crystal & symmetry & case & method & remark & result \\
\hline
Ag2MnSnSe4 & I-42m & - & PBEsol+SOC & - & net magnetic moment 0.62 μB per atom \\
orthorhombic beryllium silicon nitride & - & - & HISS & - & calculated smallest direct gap 7.479 eV \\
Ga3GeCN3 & Pm & - & HSE06+BSE & - & refractive index at 589 nm with excitons 2.614 \\
NaSrP & R-3m & - & SOGGA & doubtful & hole mass (harmonic mean over directions) 0.556 m_e \\
ZnZrNi2 & P4/mmm & - & DFT-HSE06 & - & calculated band gap 0.00 eV \\
iron chromium sulfide & C2/m & -0.8% biaxial strain parallel to (001) & SevenNet-0 (machine-learned potential) & - & lowest optical phonon at the zone centre (negative if imaginary) 90.56 cm⁻¹ \\
In3GaTeS3 & Pm & +1% biaxial strain in the (001) plane & DFT (LDA) & doubtful: it relaxed to a cell whose proportions differ from the given one's by over 8% & volume 23.9 Å³ per atom \\
HfNb2N & P4/nmm & - & PET-MAD-S 1.6 (machine-learned potential) & - & formation energy -0.93 eV per atom \\